First-principles data

Crystal	Space group	Case	Theory	Remark	Calculated band-gap energy [eV]	lab value
ScPdCdZn	F4̄3m	at the lattice parameters of ScPdAuZn	LAK	-	0.0	-
Au2SnSb	R-3m	-	hybrid DFT (HSE06)	-	0.0	-
GeBi₂Te₄	R3̄m	-1% axial strain in the [0001] direction	DD-PBE0+SOC	doubtful: the gap is so narrow that the bands may be crossed or inverted	0.1	unstrained GeBi2Te4 (R-3m): band gap = 0.18 eV
La₂Au₂SbP	P3m1	-	DFT (r2SCAN)	-	0.0	-